With DFT-r2SCAN, we obtain for Zr4Hf4SiGe3 [I4mm] a crystal density of 9.267 g/cm3, an average nearest-neighbor distance ⟨d_NN⟩ of 2.803 Å, a unit-cell edge length a of 5.593 Å, a c lattice constant of 15.18 Å and a mean distance d_avg of the 8 nearest atoms from the Hf site of 2.827 Å.

Calculations on Mg2Sn2P3Sb [C2] with DFT-HSE06 yield a crystal density of 3.847 g/cm3, an average nearest-neighbor distance ⟨d_NN⟩ of 2.561 Å, a unit-cell edge length a of 13.19 Å, a lattice parameter b of 6.015 Å, a c lattice constant of 6.103 Å and a conventional unit cell angle β of 116.8 deg.

With DFT-r2SCAN, we obtain for Cd2SeS [P3m1] ((4,4) superlattice) a crystal density of 5.146 g/cm3, an average nearest-neighbor distance ⟨d_NN⟩ of 2.588 Å, a unit-cell edge length a of 4.251 Å, a c lattice constant of 27.70 Å, a mean nearest-neighbour (NN) distance of sulfur for a coordination number of 4 of 2.566 Å and a mean nearest-neighbour (NN) distance of selenium for a coordination number of 4 of 2.638 Å.

With DFT-PBEsol, we obtain for Mg4ZnCdAs4 [Cm] a crystal density of 4.674 g/cm3, an average nearest-neighbor distance ⟨d_NN⟩ of 2.614 Å, a unit-cell edge length a of 15.36 Å, a lattice parameter b of 4.007 Å, a c lattice constant of 6.636 Å and a conventional unit cell angle β of 90.65 deg.

With DFT-r2SCAN, we obtain for Ti6CN5 [R32] a crystal density of 5.157 g/cm3, an average nearest-neighbor distance ⟨d_NN⟩ of 2.150 Å, a unit-cell edge length a of 5.042 Å, a c lattice constant of 16.20 Å and a mean distance d_avg of the 6 nearest atoms from the Ti site of 2.156 Å.

With DFT-r2SCAN, we obtain for Sc2S [P-3m1] a crystal density of 3.245 g/cm3, an average nearest-neighbor distance ⟨d_NN⟩ of 2.563 Å, a unit-cell edge length a of 3.541 Å, a c lattice constant of 5.746 Å and a mean distance d_avg of the 6 nearest atoms from the S site of 2.563 Å.

Calculations on La3GeS2 [Immm] with DFT-r2SCAN yield a crystal density of 5.570 g/cm3, an average nearest-neighbor distance ⟨d_NN⟩ of 3.011 Å and a mean nearest-neighbour (NN) distance of sulfur for a coordination number of 6 of 3.017 Å.

With DFT-r2SCAN, we obtain for Sc2CuO4 [P4/ncc] (remark: not the ground state) a crystal density of 4.607 g/cm3, an average nearest-neighbor distance ⟨d_NN⟩ of 1.976 Å, a unit-cell edge length a of 7.474 Å, a c lattice constant of 5.612 Å and a mean distance d_avg of the 4 nearest atoms from the Sc site of 2.125 Å.

With DFT-r2SCAN, we obtain for ScNiCuZn [F-43m] a crystal density of 6.950 g/cm3, an average nearest-neighbor distance ⟨d_NN⟩ of 2.623 Å, a unit-cell edge length a of 6.058 Å and a mean distance d_avg of the 8 nearest atoms from the Sc site of 2.623 Å.

Calculations on BeZnSi2Bi4 [I-4] with DFT-r2SCAN yield a crystal density of 6.942 g/cm3, an average nearest-neighbor distance ⟨d_NN⟩ of 2.603 Å, a unit-cell edge length a of 6.138 Å, a c lattice constant of 12.27 Å and a mean distance d_avg of the 4 nearest atoms from the Bi site of 2.659 Å.

Calculations on NbNi5 [Cmmm] with DFT-PBEsol yield a crystal density of 9.382 g/cm3, an average nearest-neighbor distance ⟨d_NN⟩ of 2.487 Å, a unit-cell edge length a of 3.588 Å, a lattice parameter b of 10.57 Å, a c lattice constant of 3.605 Å and a mean distance d_avg of the 12 nearest atoms from the Nb site of 2.538 Å.

With DFT-r2SCAN, we obtain for In5NP3As [R3m] a crystal density of 5.199 g/cm3, an average nearest-neighbor distance ⟨d_NN⟩ of 2.447 Å, a unit-cell edge length a of 4.082 Å, a c lattice constant of 50.20 Å and an average distance from the In site to its first coordination shell of 2.495 Å.